Simulation summary

Task: estimate the r2SCAN result for Mg2RhAu4 in I4/mmm.
Answer: electric field gradient V$_{zz}$ at Au -25.9 ×10²¹ V/m², η$_Q$(Au) 0.76, Au quadrupolar coupling constant C$_Q$ (absolute value) 342 MHz and highest NQR transition frequency for Au 187 MHz

Task: estimate the r2SCAN result for Pt$_3$Ba$_8$Si$_{43}$ in R32, No. 155.
Answer: electric field gradient V$_{zz}$ at Pt 4.72 ×10²¹ V/m² and η$_Q$(Pt) 0.01

Q: What does r2SCAN give for SnPt$_6$Cr in P4/mmm, No. 123?
A: The electric field gradient V$_{zz}$ at Cr is -0.75 ×10²¹ V/m², the Cr quadrupolar coupling constant C$_Q$ (absolute value) is 2.73 MHz and the highest NQR transition frequency for Cr is 1.37 MHz.

Q: What does r2SCAN give for TaRhPdPt in I-4m2?
A: The electric field gradient V$_{zz}$ at Pt is 7.16 ×10²¹ V/m² and the η$_Q$(Pt) is 0.00.

Q: What does r2SCAN give for Zn$_2$AuSc$_3$ in P$\bar{3}$m1, No. 164?
A: The electric field gradient V$_{zz}$ at Au is 4.26 ×10²¹ V/m², the η$_Q$(Au) is 0.00, the Au quadrupolar coupling constant C$_Q$ (absolute value) is 56.4 MHz, the highest NQR transition frequency for Au is 28.2 MHz, the η$_Q$(Zn) is 0.00 and the Zn quadrupolar coupling constant C$_Q$ (absolute value) is 0.121 MHz.

Task: estimate the r2SCAN result for Zn$_4$Cu$_5$Pt in C2/m, No. 12.
Answer: electric field gradient V$_{zz}$ at Pt -9.36 ×10²¹ V/m² and η$_Q$(Pt) 0.43

Q: What does r2SCAN+U give for NiIrO4 in P2/c?
A: The electric field gradient V$_{zz}$ at Ir is 4.84 ×10²¹ V/m² and the η$_Q$(Ir) is 0.72.

Q: What does r2SCAN give for HoAu in Cmcm?
A: The electric field gradient V$_{zz}$ at Au is 21.5 ×10²¹ V/m², the η$_Q$(Au) is 0.06, the Au quadrupolar coupling constant C$_Q$ (absolute value) is 284 MHz and the highest NQR transition frequency for Au is 142 MHz.

Q: What does r2SCAN give for GaHfAu$_2$ in I4/mmm, No. 139?
A: The electric field gradient V$_{zz}$ at Au is -0.81 ×10²¹ V/m², the η$_Q$(Au) is 0.00, the Au quadrupolar coupling constant C$_Q$ (absolute value) is 10.7 MHz, the highest NQR transition frequency for Au is 5.35 MHz and the electric field gradient V$_{zz}$ at Hf is 4.45 ×10²¹ V/m².

Q: What does r2SCAN give for Au$_2$La$_5$Ge$_2$ in Cmce, No. 64?
A: The electric field gradient V$_{zz}$ at Au is -4.41 ×10²¹ V/m², the η$_Q$(Au) is 0.09, the Au quadrupolar coupling constant C$_Q$ (absolute value) is 58.4 MHz and the highest NQR transition frequency for Au is 29.2 MHz.

Q: What does r2SCAN give for V$_2$HgO$_6$ in Pbca, No. 61?
A: The electric field gradient V$_{zz}$ at Hg is -49.6 ×10²¹ V/m², the η$_Q$(Hg) is 0.35, the Hg quadrupolar coupling constant C$_Q$ (absolute value) is 464 MHz and the highest NQR transition frequency for Hg is 237 MHz.

Q: What does r2SCAN give for Zn$_6$PdIr$_2$ in P$\bar{3}$1m, No. 162?
A: The electric field gradient V$_{zz}$ at Ir is -27.5 ×10²¹ V/m², the η$_Q$(Ir) is 0.00, the Ir quadrupolar coupling constant C$_Q$ (absolute value) is 543 MHz and the highest NQR transition frequency for Ir is 272 MHz.

Task: estimate the r2SCAN result for InAuPt$_2$Ba$_8$ in P2/m, No. 10.
Answer: electric field gradient V$_{zz}$ at Pt -6.39 ×10²¹ V/m², η$_Q$(Pt) 0.18, electric field gradient V$_{zz}$ at Au -14.0 ×10²¹ V/m², η$_Q$(Au) 0.70, Au quadrupolar coupling constant C$_Q$ (absolute value) 186 MHz and highest NQR transition frequency for Au 100 MHz

Task: estimate the r2SCAN+rVV10 result for Hg$_2$Sb$_3$Br in C2/c, No. 15.
Answer: electric field gradient V$_{zz}$ at Hg -54.3 ×10²¹ V/m², η$_Q$(Hg) 0.21, Hg quadrupolar coupling constant C$_Q$ (absolute value) 508 MHz and highest NQR transition frequency for Hg 256 MHz

Q: What does r2SCAN give for Y4Al in I4/m?
A: The electric field gradient V$_{zz}$ at Y is 0.91 ×10²¹ V/m², the η$_Q$(Y) is 0.79, the electric field gradient V$_{zz}$ at Al is 0.44 ×10²¹ V/m², the Al quadrupolar coupling constant C$_Q$ (absolute value) is 1.56 MHz and the highest NQR transition frequency for Al is 0.467 MHz.

Q: What does r2SCAN give for CdAuEu in Pnma, No. 62?
A: The electric field gradient V$_{zz}$ at Au is 21.4 ×10²¹ V/m² and the η$_Q$(Au) is 0.74.

Q: What does r2SCAN give for Al$_6$Ga$_2$Pt in Immm, No. 71?
A: The electric field gradient V$_{zz}$ at Pt is -3.69 ×10²¹ V/m² and the η$_Q$(Pt) is 0.35.

Task: estimate the r2SCAN result for AuRh$_2$Zr in P4/mmm, No. 123.
Answer: electric field gradient V$_{zz}$ at Au -8.25 ×10²¹ V/m², η$_Q$(Au) 0.00, Au quadrupolar coupling constant C$_Q$ (absolute value) 109 MHz and highest NQR transition frequency for Au 54.6 MHz

Task: estimate the r2SCAN+rVV10 result for CdHgCs$_2$Cl$_6$ in Fm$\bar{3}$m, No. 225.
Answer: electric field gradient V$_{zz}$ at Hg 0.00 ×10²¹ V/m² and electric field gradient V$_{zz}$ at Cd 0.00 ×10²¹ V/m²

Task: estimate the r2SCAN result for RhPd2Pt2 in C2/m.
Answer: electric field gradient V$_{zz}$ at Pt -1.32 ×10²¹ V/m² and η$_Q$(Pt) 0.02

Task: estimate the r2SCAN result for Au$_4$Mg$_2$Sr in I4/mmm, No. 139.
Answer: electric field gradient V$_{zz}$ at Au 15.5 ×10²¹ V/m², η$_Q$(Au) 0.70, Au quadrupolar coupling constant C$_Q$ (absolute value) 205 MHz and highest NQR transition frequency for Au 110 MHz

Task: estimate the r2SCAN result for Ir$_6$Ru$_5$Co in Immm, No. 71.
Answer: electric field gradient V$_{zz}$ at Co -1.29 ×10²¹ V/m², Co quadrupolar coupling constant C$_Q$ (absolute value) 13.1 MHz and highest NQR transition frequency for Co 2.78 MHz

Task: estimate the r2SCAN result for Ga$_2$AuLa$_8$ in C2/m, No. 12.
Answer: electric field gradient V$_{zz}$ at Au 6.15 ×10²¹ V/m², η$_Q$(Au) 0.93, Au quadrupolar coupling constant C$_Q$ (absolute value) 81.3 MHz and highest NQR transition frequency for Au 46.1 MHz

Task: estimate the r2SCAN result for La2NiPtC in P4/mmm.
Answer: electric field gradient V$_{zz}$ at Pt -0.25 ×10²¹ V/m² and η$_Q$(Pt) 0.00

Task: estimate the r2SCAN+rVV10 result for IrSbBr$_6$ in C2, No. 5.
Answer: electric field gradient V$_{zz}$ at Ir 1.76 ×10²¹ V/m², η$_Q$(Ir) 0.75, Ir quadrupolar coupling constant C$_Q$ (absolute value) 34.7 MHz and highest NQR transition frequency for Ir 18.9 MHz

Q: What does r2SCAN+rVV10 give for BiAuY$_4$Se$_2$ in P2/m, No. 10?
A: The electric field gradient V$_{zz}$ at Au is -35.4 ×10²¹ V/m², the η$_Q$(Au) is 0.16, the Au quadrupolar coupling constant C$_Q$ (absolute value) is 468 MHz, the highest NQR transition frequency for Au is 235 MHz and the η$_Q$(Bi) is 0.42.

Task: estimate the r2SCAN result for PtRuHf$_2$ in Cmcm, No. 63.
Answer: electric field gradient V$_{zz}$ at Pt 28.5 ×10²¹ V/m² and η$_Q$(Pt) 0.16

Task: estimate the r2SCAN result for Au$_2$CuMn in I4/mmm, No. 139.
Answer: electric field gradient V$_{zz}$ at Au 3.62 ×10²¹ V/m², η$_Q$(Au) 0.06, Au quadrupolar coupling constant C$_Q$ (absolute value) 47.9 MHz and highest NQR transition frequency for Au 24.0 MHz

Task: estimate the r2SCAN result for Rh2IrPt in R-3m.
Answer: electric field gradient V$_{zz}$ at Ir 4.03 ×10²¹ V/m², η$_Q$(Ir) 0.00, Ir quadrupolar coupling constant C$_Q$ (absolute value) 79.5 MHz, highest NQR transition frequency for Ir 39.7 MHz, electric field gradient V$_{zz}$ at Pt 2.37 ×10²¹ V/m² and η$_Q$(Pt) 0.00

Q: What does r2SCAN+rVV10 give for Pb2HgSnBr8 in P2/m?
A: The electric field gradient V$_{zz}$ at Hg is 4.12 ×10²¹ V/m², the η$_Q$(Hg) is 0.89, the Hg quadrupolar coupling constant C$_Q$ (absolute value) is 38.5 MHz and the highest NQR transition frequency for Hg is 21.7 MHz.

Q: What does r2SCAN give for IrTbGe$_2$ in Immm, No. 71?
A: The electric field gradient V$_{zz}$ at Ir is -15.5 ×10²¹ V/m², the η$_Q$(Ir) is 0.76, the Ir quadrupolar coupling constant C$_Q$ (absolute value) is 306 MHz and the highest NQR transition frequency for Ir is 167 MHz.

Task: estimate the r2SCAN+rVV10 result for Pd3IrSe8 in R-3m.
Answer: electric field gradient V$_{zz}$ at Ir 11.6 ×10²¹ V/m², η$_Q$(Ir) 0.00, Ir quadrupolar coupling constant C$_Q$ (absolute value) 229 MHz and highest NQR transition frequency for Ir 115 MHz